Simulation summary

Calculations on Sr2PdO3 (space group Immm, no. 71) with r2SCAN yield a total magnetic moment per atom of 0.00 μ_B/atom.

Calculations on ScIn3O6 (space group R3, no. 146) with HSE06 yield a total magnetic moment per atom of 0.00 μ_B/atom.

Calculations on LiCoNbSe4 (space group R3m) with r2SCAN yield a total magnetic moment per atom of 0.00 μ_B/atom.

Calculations on MnRhIrSi (space group R-3m) with PBE yield a total magnetic moment per atom of 1.19 μ_B/atom.

With r2SCAN, we obtain for G-La2Si2O7 a total magnetic moment per atom of 0.00 μ_B/atom.

Calculations on Sc2NbCrC3 (space group Cmcm, no. 63) with r²SCAN+rVV10 yield a total magnetic moment per atom of 0.00 μ_B/atom.

With r²SCAN+rVV10, we obtain for Na2PdCl6 (space group R-3, no. 148) a total magnetic moment per atom of 0.00 μ_B/atom.

Calculations on RbPbF3 (space group R3c, no. 161) with r²SCAN+rVV10 yield a total magnetic moment per atom of 0.00 μ_B/atom.

Calculations on Pt2Pb (space group I-42d, no. 122) with r²SCAN+rVV10 yield a total magnetic moment per atom of 0.00 μ_B/atom.

With HSE06+D3, we obtain for AsSeCl (space group P21/c, no. 14) a total magnetic moment per atom of 0.00 μ_B/atom.

With r²SCAN+D4, we obtain for Bi2Ge2Sb2Se3 (space group P-3m1, no. 164) a total magnetic moment per atom of 0.00 μ_B/atom.

With r2SCAN, we obtain for ordered Ga0.5Al1.5O3 (space group R3, no. 146) a total magnetic moment per atom of 0.00 μ_B/atom.

Calculations on half-Heusler LiMgSb (space group F-43m) with rev-vdW-DF2 yield a total magnetic moment per atom of 0.00 μ_B/atom.

Calculations on bulk Janus 2H-MoSeS with r²SCAN+D4 yield a total magnetic moment per atom of 0.00 μ_B/atom.

With r2SCAN, we obtain for Ir2MoGa (space group I4/mmm, no. 139) (remark: the magnetic order is undecided) a total magnetic moment per atom of 0.28 μ_B/atom.

Calculations on TiRu3B (space group Pm-3m, no. 221) with r2SCAN yield a total magnetic moment per atom of 0.00 μ_B/atom.